DFT-PBEsol gives tetragonal Cs2TeF4Br2 in I4/mmm, tetragonal an average high-frequency dielectric constant of 2.772, a directionally averaged long-wavelength refractive index of 1.665 and a birefringence (ne − no) of 0.328.